First-principles data

indium gallium zinc oxide (InGaZnO₄) in P2/m, monoclinic, vacant O site, Ga and Zn ordered in rows, charge +2, on the O site with 1 Ga at 1.94 Å and 3 In at 2.21 to 2.23 Å, atom: Ga with 4 O at 1.83 to 1.89 Å, 5.1 Å from the defect / r²SCAN / Ga Bader charge q (ground state): 1.89 e / shift in the QTAIM atomic charge of Ga from its value in the defect-free crystal: -0.04 e
β-Ga2O3 in C2/m, F on O's site next to S on O's site, charge +1, on the O site with 3 Ga at 1.84 to 1.94 Å / r²SCAN / q_Bader(Ga) for one atom 3.3 Å from the defect center: 2.01 e / q_Bader(O) for one atom 3.3 Å from the defect center: -1.31 e / q_Bader(O) averaged over 2 atoms 3.5 Å from the defect center: -1.30 e / q_Bader(O) averaged over 2 atoms 3.6 Å from the defect center: -1.29 e / q_Bader(Ga) for one atom 3.6 Å from the defect center: 1.91 e / q_Bader(O) for one atom 4.1 Å from the defect center: -1.29 e
alpha-GaN, pair made of a F interstitial and a P-for-N substitution, q = +1 / r²SCAN / q_Bader(Ga) averaged over 2 atoms 2.3 Å from the defect center: 1.46 e / q_Bader(Ga) for one atom 2.5 Å from the defect center: 1.67 e / q_Bader(Ga) for one atom 2.8 Å from the defect center: 1.46 e / q_Bader(N) averaged over 2 atoms 2.9 Å from the defect center: -1.58 e / q_Bader(N) averaged over 2 atoms 3.0 Å from the defect center: -1.60 e / q_Bader(Ga) averaged over 2 atoms 3.2 Å from the defect center: 1.64 e
clean (110)-oriented GaAs surface, surface Ga atom (bonded to 3 As, and to O of the adsorbate; 0.5 Å below the adsorbate-free surface's top heavy atom) beside intact adsorbed EtOH, adsorbed at an areal density of 0.74/nm² / r2SCAN on r2SCAN+rVV10 geometries / ground-state q_Bader(Ga): 0.85 e / net Bader charge of the core-ionized gallium atom, core-hole charge included: 0.82 e